| Formula | Space group | Method | Calculated E<sub>g</sub> (direct) [eV] |
|---|---|---|---|
| Al<sub>3</sub>PAs<sub>2</sub> | Imm2 | PBEsol0 | 3.009 |